Q: What does r²SCAN give for orthorhombic VMnAlB2 [No. 38]?
A: The V 3d orbital occupancy per atom is 4.0, the normalized first moment of the occupied V 3d projected density of states about EF is -2.40 eV, the Mn 3d orbital occupancy per atom is 5.8, the normalized first moment of the occupied Mn 3d projected density of states about EF is -2.79 eV, the Al 3p orbital occupancy per atom is 2.2 and the normalized first moment of the occupied Al 3p projected density of states about EF is -4.26 eV.